DFT results

crystal  symmetry  functional  largest eigenvalue of κ_lat (r2SCAN, phonon BTE, T = 300 K) [W/m·K]
Zn2Sn2Sb3As  C2  r2SCAN+rVV10  11.04
ScInO3  P63cm  r2SCAN  3.65
Ga2GeS  I-42d  r2SCAN  9.37
double perovskite Sr2InTaO6  -  r2SCAN  4.21